1. ThFe2Ge2 (space group I4/mmm, No. 139), neutral Fe-on-Ge antisite defect, relative to the pure elements, supercell of 25 atoms: AM05 (remark: doubtful: it includes the strain energy of another functional's geometry) formation energy 1.85 eV